Calculated properties

With rev-vdW-DF2//r²SCAN+rVV10, we obtain for the reaction O-[C2H6ClSi]* + Hf(NMe2)4 → O-Hf(NMe2)3* + [C2H6ClSi]NMe2 (Hf(NMe2)4 = tetrakis(dimethylamido)hafnium) at a full inhibitor layer of dichlorodimethylsilane (bound by SiMe2Cl2 + H* → SiC2H6Cl* + HCl; 2.8 per nm²) on non-crystalline SiO2 with 4.1 surface OH groups per square nanometer (1.45 nm² cell) (remark: not checked against measurements; an unconfirmed saddle; one patch of a glass that a learned potential made; the slab has a lower form) a transition-state energy relative to the separated reactants of 2.14 eV and an activation energy E_a referenced to the adsorbed state of 2.74 eV. Calculations on the reaction HfCl4 → HfCl4* (between the inhibitors) at a full inhibitor layer of (dimethylamino)trimethylsilane (bound by SiMe3(NMe2) → SiC5H14N* + ½ H2; 2.0 per nm²) on bare W(110) (1.48 nm² cell) with rev-vdW-DF2//r²SCAN+rVV10 (remark: not checked against measurements; the inhibitors move aside, over an unknown barrier; the top may be a constrained point on the way into the layer) yield a transition-state energy relative to the separated reactants of 0.13 eV and an activation energy E_a referenced to the adsorbed state of 0.46 eV. With rev-vdW-DF2//r²SCAN+rVV10, we obtain for the reaction O-H* + MoO2Cl2 → O-MoO2Cl* + HCl at a full inhibitor layer of acetylacetone (enol) (bound by Hacac + OH* → C5H7O2* + H2O; 3.6 per nm²), less one molecule per cell, on amorphous Al2O3 with 7.2 OH per nm² (1.11 nm² cell) (remark: not checked against measurements; one patch of a glass that a learned potential made; the slab has a lower form; the top may be a constrained point on the way into the layer) a transition-state energy relative to the separated reactants of 0.01 eV. With rev-vdW-DF2 on r²SCAN+rVV10 geometries, we obtain for the reaction Si-O + HF → Si-F + H-O of one molecule with one Si-O bond in amorphous Hf2Si2O5N2 (at one 1.59 Å bond picked as typical, with the attacked Si bonded to 2 O and 2 N, and the leaving O to 1 Si and 1 Hf at an angle of 171° to the bond) (remark: barely checked against measurements; a learned potential made the glass; other bonds change too; probably about 0.2 eV too low, to judge by coupled cluster on molecules; the search is unsure in glasses with a metal; the attacked bond doesn't fully break) a transition-state energy relative to the gas-phase molecule and pristine glass of 0.63 eV. With optB88-vdW//r²SCAN+rVV10, we obtain for the reaction [C6H5S]* + Mo(CO)6 → [C6H5S]Mo(CO)5* + CO at a full inhibitor layer of benzenethiol (bound by PhSH + NH2* → C6H5S* + NH3; 3.4 per nm²), less one molecule per cell, on amorphous Si3N4 with 4.3×10¹⁴ cm⁻² NH2 and 4.3×10¹⁴ cm⁻² NH (1.16 nm² cell) (remark: not checked against measurements; from a constrained structure, not a true saddle; its edge-sharing tetrahedra may be unusually reactive; one patch of a glass that a learned potential made; the slab has a lower form) a transition-state energy relative to the separated reactants of 1.60 eV and an activation energy E_a referenced to the adsorbed state of 2.28 eV. Calculations on the reaction HfCp(NMe2)3 → Hf(C5H5)(NMe2)2* + NMe2* (HfCp(NMe2)3 = (cyclopentadienyl)tris(dimethylamido)hafnium) at a full inhibitor layer of butanoic acid (bound by nPrCOOH → C4H7O2* + ½ H2; 6.3 per nm²), less one molecule per cell, on clean Ru(0001) surface (1.57 nm² cell) with optB88-vdW//r²SCAN+rVV10 (remark: not checked against measurements; from a constrained structure, not a true saddle) yield a transition-state energy relative to the separated reactants of 5.16 eV, an activation energy E_a referenced to the adsorbed state of 5.99 eV and a change in transition-state energy due to the inhibitor (inhibited − uninhibited, most favorable site on each) of 6.87 eV. With rev-vdW-DF2 on r²SCAN+rVV10 geometries, we obtain for the reaction Si-O + H2O → Si-OH + H-O of one molecule with one Si-O bond in Si27C18O45H54 model of organosilicate glass (SiCOH) with a methyl-to-silicon ratio of 2:3 (at one 1.63 Å bond picked for a low transition state, with the attacked Si bonded to 4 O, and the leaving O to 2 Si at an angle of 126° to the bond) (remark: barely checked against measurements; the glass is a bond-switching model; probably about 0.2 eV too low, to judge by coupled cluster on molecules) a transition-state energy relative to the gas-phase molecule and pristine glass of 0.86 eV and a barrier height from the molecule's lowest-energy configuration adjacent to the bond of 1.28 eV. With HSE06-D3(BJ)//r²SCAN+rVV10, we obtain for the reaction [C5H7O2]* + Ru(EtCp)2 → EtCp* + [C5H7O2]Ru(EtCp)* (Ru(EtCp)2 = bis(ethylcyclopentadienyl)ruthenium) at a full inhibitor layer of acetylacetone (enol) (bound by Hacac + OH* → C5H7O2* + H2O; 3.3 per nm²), less one molecule per cell, on amorphous HfO2 with 6.7 OH per nm² (1.19 nm² cell) (remark: not checked against measurements; from a constrained structure, not a true saddle; one patch of a glass that a learned potential made) a transition-state energy relative to the separated reactants of 4.51 eV.